DFT results

| formula | system | functional | remark | out-of-plane IR intensity per cell [km/mol] |
|---|---|---|---|---|
| amorphous InGaZnO4 surface carrying 6.9 × 10¹⁴ OH/cm² | band of the wag of SiH2 bonded to two O (mixed with the antisymmetric Si-O stretch of O bonded to Ga and Si; one mode per cell) at the reacting site after the step O-H* + O-SiH2(NHtBu)* → (O)2SiH2* + tBuNH2 (earlier: SiH2(NHtBu)2 binds at O-H and loses NHtBu as tBuNH2), 1.2 nm² per periodic cell | r2SCAN+rVV10 | not checked against measurements; one small patch, and a learned potential made the glass; the product may have lower forms | 0.5 |
| α-cristobalite SiO2(101) surface with 4.9 single silanol groups per nm² | band of the rock of CH3 bonded to Si (mixed with the antisymmetric Si-C stretch of CH3 bonded to Si; the 2nd highest in wavenumber of 3 such; 2 modes per cell) at the reacting site before the step O-SiMe3* + GaMe3 → O-GaMe2* + SiMe4 (earlier: SiMe3(NMe2) binds at O-H and loses NMe2 as HNMe2), 1.6 nm² per periodic cell | PBEsol | not checked against measurements | 0.0 |
| Si(110), with one H on each top Si atom | band of the Si-H stretch of SiH bonded to three Si (the lower in wavenumber of 2 such; one mode per cell) at the reacting site after the step Si-H* + SiMe3(NMe2) → Si-SiMe3* + HNMe2, 1.3 nm² cell | r2SCAN+rVV10 | not checked against measurements; the product may have lower forms | 5.7 |
| hydroxylated monoclinic HfO2(001), with 7.6 bridging OH per nm² | band of the Hf-Cl stretch of Cl bonded to Hf (the higher in wavenumber of 2 such; one mode per cell) at the reacting site before the step O-H* + O-HfCl3* → (O)2HfCl2* + HCl (earlier: HfCl4 binds at O-H and loses Cl as HCl; one surface proton had also moved), 1.1 nm² cell | PBEsol | not checked against measurements | 24 |
| Cu(110) with no preadsorbed species | band of the symmetric Si-C stretch of CH3 bonded to Si (one mode per cell) at the reacting site after the step SiMe3(NMe2) → SiMe3* + NMe2*, 1.1 nm² per periodic cell | r2SCAN+rVV10 | not checked against measurements; the product may have lower forms | 7.1 |
| β-Si3N4(0001) functionalized with NH2 at 6.0/nm² and NH at 6.0/nm² | band of the scissor of NH2 bonded to Si (3 modes per cell) at the reacting site before the step N-H* + Si(nPr)(OMe)3 → N-Si(nPr)(OMe)2* + MeOH, 1.5 nm² per periodic cell | r2SCAN+rVV10 | not checked against measurements | 94 |
| Mo(110) with no preadsorbed species | band of the antisymmetric deformation of CH3 bonded to C (2 modes per cell) at the reacting site after the step Pt(MeCp)Me3 → Pt(MeCp)Me2* + Me*, 1.1 nm² per periodic cell | r2SCAN+rVV10 | not checked against measurements; other bonds also changed, which the equation doesn't show; the product may have lower forms | 1.7 |
| Ru(0001) with no preadsorbed species | band of the antisymmetric C-H stretch of CH3 bonded to C (3 modes per cell) at the reacting site after the step AlMe2(OiPr) → AlMe(OiPr)* + Me*, 1.0 nm² per periodic cell | rev-vdW-DF2 | not checked against measurements; the product may have lower forms | 1.9 |